According to r²SCAN, the (111) surface of Cu2O (Pn-3m) (7.3 Å film) has a conduction band minimum below the vacuum level of 4.09 eV. When Cu2O (cuprite, Pn-3m) is measured, the electron affinity is 3.1 eV (300 K, approximate). At the rVV10 level, ordered CuIn0.25Ga0.75O2 (P2/m) shows a calculated widest gap in the density of states around EF of 0.754 eV and a calculated gap between the highest occupied and lowest unoccupied levels of 0.754 eV.